r2SCAN+rVV10 run on Ga3 Ge1 K1 (112) surface (space group #107) finished: surface energy = 0.71 J/m2
r2SCAN run on Bi1 Ge1 La1 (010) surface (space group #63) finished: surface energy = 0.71 J/m2
r2SCAN run on Fe2 Ir1 (space group #139) finished: mean surface energy of the equilibrium shape = 2.604 J/m², flatness of the equilibrium shape = 1, elongation of the equilibrium shape = 1, sphericity of the equilibrium shape = 0.96, formation energy of a 5 nm particle = 0.097 eV per atom
r2SCAN run on Ba2HfO4 (space group Pbam) finished: formation energy = -3.28 eV/atom
r2SCAN run on NbGe2 (space group P6222) finished: bulk modulus = 155 GPa
G0W0 with spin-orbit coupling run on S3 Sb1 Sc1 (space group #62) finished: calculated band gap = 2.28 eV
r2SCAN+U run on alpha-MnMoO4 (space group C2/m) finished: density = 4.14 g/cm³, energy above competing phases = 18 meV/atom; vs expt.: density = 4.05 g/cm³ (α, 297 K, pycnometry)
r2SCAN run on CaLaCr2O6 (space group Pmn21) finished: shear modulus = 95 GPa, Young's modulus = 247 GPa
RPBE run on Al3 Ni2 (110) surface (space group #139) finished: adsorption energy of H by RPBE = -0.22 eV
HSE06 run on yttrium dioxymonocyanamide (space group #164) finished: net magnetic moment = 0.00 μB/atom
PBE0 run on Ag1 Ca1 F6 La1 (space group #143) finished: calculated least direct gap = 6.24 eV, density = 5.26 g/cm³, energy above competing phases = 7 meV/atom
r2SCAN run on hexagonal Ni3Sn finished: density = 9.76 g/cm³, energy above competing phases = 10 meV/atom, cohesive energy = 4.40 eV/atom, states at Fermi level = 0.51 per eV per atom